Simulation summary

According to r2SCAN+rVV10, the (1 1 0) surface of nickel monoboride (NiB) [I41/amd] (6.2 Å film) has a WF of 5.45 eV. At the HSE level, CaZn2Si2 [I4/mmm] shows a calculated bandgap of 0.00 eV. At the BLYP level, the (0 1 0) surface of Pb3S2Te [C2/c] (6.5 Å film) (remark: doubtful: it includes the strain energy of another functional's geometry) shows a γ_surf of 0.28 J m⁻². According to PET-OMat-S (machine-learned potential), ordered Zn0.5Cd0.5S0.25Te0.75 [Cmm2] has a vt (polycrystal) of 1.826 km/s and a ΘD (elastic) of 195.4 K.